crystal; space group; case; functional; remark; result
CaCdZnO3; P21/m; -; PET-OMAD-S (machine-learned potential); without LO-TO splitting; highest zone-center phonon frequency 494 cm⁻¹
cubic HfNiBi; F-43m; -3% biaxial strain parallel to (110); SevenNet-0 (machine-learned potential); without LO-TO splitting; highest zone-center phonon frequency 184 cm⁻¹
tetragonal Zr4RuPd; P4/mmm; -; HSE06; doubtful: it includes the strain energy of another functional's geometry; formation energy -0.54 eV per atom
orthorhombic Ag2HgSiS2Se2; Fmm2; -; TASK; doubtful; hole mass (harmonic mean over directions) 0.748 m_e
orthorhombic ScGaAl2N4; Pmm2; -; vdW-DF2; -; calculated smallest direct gap 2.856 eV
BeAg2TiS4; I-42m; -; LDA; doubtful; "mean electronic relative permittivity 9.537; long-wavelength refractive index (mean over directions) 3.088"
TiVSi; P4/nmm; +2% uniaxial strain along [100]; PBEsol; -; calculated band gap 0.00 eV
tetragonal TiRuPtAl; P4mm; -; r2SCAN; without LO-TO splitting; highest zone-center phonon frequency 395 cm⁻¹
tetragonal LiSr2NSe; P4/mmm; -; PBEsol; -; "shear modulus (Hill average) 39.93 GPa; Young's modulus (Hill average) 96.35 GPa; elastic constant C11 130.8 GPa; elastic constant C12 28.50 GPa; elastic constant C13 20.03 GPa; elastic constant C33 99.62 GPa"
CoBi2O6; P-31m; +2.4% uniaxial strain along [0001]; PBEsol; -; energy relative to the unstrained cell 1.011 meV/atom
tetragonal TiVC2; P4/mmm; -; LDA; -; calculated band gap 0.00 eV
cubic Cs2NaAlBr6; Fm-3m; -; HSE06; -; calculated band gap 3.78 eV